compound; space group; case; method; calculated band gap [eV]
Ga4PBi2Sb; I-42m; at 1.5 GPa; PBEsol; 0.00
CsAuCuBr3; Ama2; -; SCAN; 1.19